PBEsol+DMFT predicts that Ti3V2CrC6 (C2/m) has a largest local d moment surviving at long times in the paramagnet of 0.506 μB and a max. d-shell μ$_{inst}$ of 1.943 μB.

PBEsol+DMFT predicts that Zr$_{6}$CoSn$_{2}$ (#189) has a largest local d moment surviving at long times in the paramagnet of 0.124 μB and a max. d-shell μ$_{inst}$ of 1.456 μB.

PBEsol+DMFT gives CaRuPb$_{2}$O$_{6}$ (#14) a largest local d moment surviving at long times in the paramagnet of 1.314 μB and a max. d-shell μ$_{inst}$ of 2.050 μB.

PBEsol+DMFT predicts that a vanadium atom occupying a titanium lattice site in TiCu$_{5}$ (#216) (1 in 4) has a largest local d moment surviving at long times in the paramagnet of 2.771 μB and a max. d-shell μ$_{inst}$ of 3.132 μB.

PBEsol+DMFT predicts that Mn$_{2}$FePdCo$_{2}$ (#99) has a largest local d moment surviving at long times in the paramagnet of 3.715 μB and a max. d-shell μ$_{inst}$ of 3.841 μB.

PBEsol+DMFT gives the (010) surface of NiAgSe3 (C2/m) (11.6 Å film) a largest local d moment surviving at long times in the paramagnet of 0.393 μB, a max. d-shell μ$_{inst}$ of 1.085 μB and a ratio of the quasiparticle effective mass to the band mass of 1.392.

PBEsol+DMFT predicts that TiIrCoSi (#216) (remark: not the ground state) has a largest local d moment surviving at long times in the paramagnet of 1.342 μB and a max. d-shell μ$_{inst}$ of 1.685 μB.

PBEsol+DMFT predicts that RhNiCu2 (C2/m) has a largest local d moment surviving at long times in the paramagnet of 0.268 μB, a max. d-shell μ$_{inst}$ of 1.197 μB and a ratio of the quasiparticle effective mass to the band mass of 1.531.